Simulation summary

We ran MS-B86bl on Ge2N2O [Cm] and found that its calculated largest energy gap near the Fermi level is 3.222 eV and its calculated occupied-unoccupied gap is 3.222 eV.
We ran OFR2 on BaMg2As2 [I4/mmm] and found that its calculated largest energy gap near the Fermi level is 0.786 eV and its calculated occupied-unoccupied gap is 0.786 eV.
Experiment gives GeBi2Te4 (R-3m) a band gap of 0.2 eV (0 K). We ran evGW@r²SCAN on GeBi2Te4 [R-3m] and found that its calculated largest energy gap near the Fermi level is 0.900 eV and its calculated occupied-unoccupied gap is 0.900 eV.
We ran HSE06+D3(BJ) on S substituting for Se (3-fold site) in BiSb5Se2Te7 [P3m1] (1 in 6) and found that its calculated largest energy gap near the Fermi level is 0.514 eV and its calculated occupied-unoccupied gap is 0.514 eV.